formula	symmetry	functional	result
orthorhombic Ca2Cu5Ga4	Fmmm	r2SCAN	volume-normalised absorption cross-section of a small spherical particle in water over 400–700 nm 22 μm²/μm³; volume-normalised absorption cross-section of a small spherical particle in water over 700–1350 nm 4.7 μm²/μm³
monoclinic Ba2LaO6Os	C2/m	r2SCAN shifted to the HSE06 gap	n(589 nm) at 23° from the a axis 2.28; n at 589 nm along the indicatrix axis 45° from the crystallographic c axis 2.29; n (λ = 589 nm, E at 41° to b) 2.37
orthorhombic Br2C2N2O2	P2_12_12_1	r2SCAN+rVV10	hole effective mass along the a axis 2.3 m₀; m_h* (∥ b) 3.5 m₀; hole effective mass along the c axis 9.9 m₀
PrOsH5	Cmcm	r2SCAN shifted to the HSE06 gap	n(0) 2.68; clamped-ion dielectric permittivity ε(∞) 7.19; n(589 nm) 2.93; static electronic birefringence 0.249; birefringence at 589 nm 0.511; direct-transition absorption onset at α = 1 × 10⁴ cm⁻¹ 2.54 eV